Simulation summary

gas-phase dissociation InMeI2 → InMeI + I by B2GP-PLYP-D3(BJ)//ωB97X-D3(BJ) (remark: not checked against measurements) => BDE at 0 K 2.86 eV
OH⁻-induced splitting of the Si–N bond of the water-solvated silicon nitride cluster Si(OH)₃-N(SiH₃)₂, 3 added explicit waters, c(etchant) = 1 mol/L, associative path instead of the lowest path located by ωB97M-V/C-PCM//B3LYP-D4 (remark: this method missed its lab check; ωB97M-V's Si-N barriers are far below those from measured etch rates) => Gibbs free energy of activation ΔG‡ at 25 °C for the greatest climb from the reactants or any previously reached minimum 86.4 kJ mol⁻¹
the gas-phase dissociative ionization e⁻ + SnMe(vinyl) → Sn(vinyl) + CH3⁺ + 2 e⁻ by PBE0-D3(BJ)//ωB97X-D3(BJ) (remark: not checked against measurements) => Eth (thermochemical, 0 K) 12.31 eV
fluorinated monoclinic HfO₂(1̄11) surface (18.3 F/nm²), surface F atom (bonded to Hf, and to In of the adsorbate; 0.1 Å above the adsorbate-free surface's top heavy atom; one of 2 alike) beside reacted InMe3 (split into C2H6In (on F) and CH3 (on Hf)), θ = 0.76 nm⁻² by r²SCAN on r²SCAN+rVV10 geometries (remark: the surface is metastable, as it has a lower form; other products may be lower) => ground-state q_Bader(F) -0.73 e, final-state Bader charge of F, including the core-hole charge 0.00 e, initial-state F 1s CLS range over like atoms (max − min) 0.11 eV